Simulation summary

According to optB86b-vdW, an R-type WS2 homobilayer switching from AbA BcB to AbA CaC stacking by interlayer sliding (biaxial strain of +4%, stacking sequence read from the bottom up, capital letters denote anions) (remark: the same calculation in r2SCAN+rVV10 missed its lab check; sensitive to the choice of valence shells) has a width of a shear domain wall (Frenkel-Kontorova model) of 3.72 nm. At the r2SCAN+rVV10 level, bilayer α-In2Se3 with oppositely polarized layers (tetrahedral sides outward) sliding from AbBcA BaCcB into AbBcA CbAaC registry (biaxial strain of +2%, stacking sequence read from the bottom up, capital letters denote anions) (remark: this method missed its lab check) shows a width of a shear domain wall (Frenkel-Kontorova model) of 3.26 nm. At the LDA level, 2L H-MoTe2 (parallel, AbA BcB → AbA CaC sliding) (layers pressed together at 0.5 GPa, registry given from bottom to top, anions as capital letters) (remark: the same calculation in r2SCAN+rVV10 missed its lab check) shows a width of a shear domain wall (Frenkel-Kontorova model) of 2.77 nm. At the LDA level, a SnS2 bilayer with antiparallel layers shifting laterally from AbC AcB to AbC BaC stacking order (layers pressed together at 2 GPa, registry given from bottom to top, anions as capital letters) (remark: the same calculation in r2SCAN+rVV10 missed its lab check) shows a width of a shear domain wall (Frenkel-Kontorova model) of 2.27 nm. According to rev-vdW-DF2, a parallel InSe bilayer along the AbbA BccB → AbbA CaaC sliding path (site letters run upward through the stack, cations lowercase and anions uppercase) (remark: the same calculation in r2SCAN+rVV10 missed its lab check; sensitive to the choice of valence shells) has a width of a shear domain wall (Frenkel-Kontorova model) of 3.38 nm. At the r2SCAN+rVV10 level, an antiparallel bilayer of PtSe2 sliding from AbC AcB to AbC BaC stacking (sites lettered from the bottom, anions in capitals) (remark: this method missed its lab check) shows a width of a shear domain wall (Frenkel-Kontorova model) of 3.13 nm. At the optB86b-vdW level, an antiparallel bilayer of PtS2 sliding from AbC AcB to AbC BaC stacking (under a vertical pressure of 2 GPa, sites lettered from the bottom, anions in capitals) (remark: the same calculation in r2SCAN+rVV10 missed its lab check; sensitive to the choice of valence shells) shows a width of a shear domain wall (Frenkel-Kontorova model) of 2.30 nm. At the LDA level, a HfSe2 bilayer with antiparallel layers shifting laterally from AbC AcB to AbC BaC stacking order (biaxial strain of +4%, stacking sequence read from the bottom up, capital letters denote anions) (remark: the same calculation in r2SCAN+rVV10 missed its lab check) shows a width of a shear domain wall (Frenkel-Kontorova model) of 4.44 nm.